Simulation summary

1. Co8Sb3As (P4mm), no spin: LDA (remark: doubtful: it includes the strain energy of another functional's geometry) total energy with respect to the ferromagnetically initialised solution 0.46 meV per Co atom